First-principles data

monoclinic ZrSnS₂Se₂ (Cm, #8) | DFT (r2SCAN) | lattice constant a: 13.14 Å | lattice constant b: 7.562 Å | cell parameter along the c axis: 7.509 Å | ρ: 4.670 g/cc | avg. NN distance r_NN: 2.592 Å | ∠(a, c) of the conventional cell: 124.5 °